Calculated properties

According to HSE06 hybrid DFT, Sr3S2Se (P-3m1) has a conduction-band effective mass of 0.40 m₀.
At the r2SCAN meta-GGA level, Be$_2$Cd$_3$SSe$_4$ (R3m) shows a conduction-band effective mass of 0.17 m₀.
At the vdW-DF level, Se$_2$SnSr (Cm) shows a conduction-band effective mass of 0.24 m₀.
At the DFT-LDA level, Cu$_2$KNaSe$_2$ (P$\bar{3}$m1) shows a conduction-band effective mass of 0.09 m₀.
According to DFT (PBEsol), YAuSTe (R-3m) has a conduction-band effective mass of 0.49 m₀.
At the mTASK level, K$_2$NaP (F$\bar{4}$3m) shows a conduction-band effective mass of 0.37 m₀.
According to DFT (PBEsol), CsNaZn2P2 (P-3m1) has a conduction-band effective mass of 0.41 m₀.
At the r²SCAN+rVV10 level, SrCd2PbTeSe3 (Pm) shows a conduction-band effective mass of 0.30 m₀.
At the MS-PBEl level, BaLi$_2$PSb (I4mm) shows a conduction-band effective mass of 0.40 m₀.
At the r²SCAN+rVV10 level, ordered Mg$_{0.25}$Hg$_{0.75}$Se (P$\bar{4}$3m) (remark: doubtful: the gap is so narrow that the bands may be inverted) shows a conduction-band effective mass of 0.03 m₀.
According to r2SCAN meta-GGA, Br$_6$GaNb (R$\bar{3}$) has a conduction-band effective mass of 0.54 m₀.
According to PBEsol+SOC, AsBa$_2$K$_2$P (P$\bar{4}$m2) has a conduction-band effective mass of 0.24 m₀.
At the WC level, BeTe$_2$Zn (Pmc2$_1$) shows a conduction-band effective mass of 0.32 m₀.
According to revTPSS, H$_6$RbRuY (F$\bar{4}$3m) has a conduction-band effective mass of 0.87 m₀.
According to rVV10, ordered In$_{1.5}$Al$_{0.5}$S$_3$ (Cm) (remark: doubtful) has a conduction-band effective mass of 0.65 m₀.
According to HLE17, HgPb$_3$STe$_3$ (R3m) has a conduction-band effective mass of 0.25 m₀.
At the SOGGA11 level, Sr4MgS5 (I4/mmm) shows a conduction-band effective mass of 0.45 m₀.
According to HSE06 hybrid DFT, Be5MgS4Te2 (P3m1) has a conduction-band effective mass of 0.59 m₀.
According to r2SCAN meta-GGA, Li$_2$O$_6$TeTi (R3) (remark: doubtful) has a conduction-band effective mass of 1.23 m₀.
According to HISS, GaLiSe$_4$Zn$_2$ (I$\bar{4}$2m) has a conduction-band effective mass of 0.18 m₀.
According to BEEF-vdW, HfPt$_2$S$_4$Se$_2$ (P$\bar{3}$m1) (remark: doubtful: it relaxed to a cell whose proportions differ from the given one's by over 8%) has a conduction-band effective mass of 0.69 m₀.
At the HSE06 hybrid DFT level, BeCdHgZnS4 (Pm) shows a conduction-band effective mass of 0.20 m₀.
According to vdW-DF3-opt2, LiNaNb$_2$S$_6$ (Pmm2) (remark: doubtful: the gap is so narrow that the bands may be inverted) has a conduction-band effective mass of 0.26 m₀.
According to r²SCAN+D3(BJ), Ag2CdSnS2Se2 (C2) has a conduction-band effective mass of 0.09 m₀.
According to DFT (PBEsol), Rb2VF4 (I4/mmm) has a conduction-band effective mass of 0.50 m₀.
At the DFT-LDA level, Cl$_4$Cu$_2$Zn (P$\bar{4}$2m) shows a conduction-band effective mass of 0.31 m₀.
At the DFT-LDA level, ordered Ge$_{0.9}$Si$_{0.1}$ (I$\bar{4}$) shows a conduction-band effective mass of 0.12 m₀.
According to r2SCAN meta-GGA, AlC$_2$CsO$_6$ (R$\bar{3}$) has a conduction-band effective mass of 0.74 m₀.
According to r2SCAN meta-GGA, AgCdLaSb$_2$ (P3m1) has a conduction-band effective mass of 0.32 m₀.
According to HSE06 hybrid DFT, AsCdP (C2) has a conduction-band effective mass of 0.27 m₀.
At the r2SCAN meta-GGA level, BaO$_3$Pd (P6$_3$mc) shows a conduction-band effective mass of 1.46 m₀.
At the DFT-LDA level, ScGaAlN3 (P3m1) shows a conduction-band effective mass of 0.46 m₀.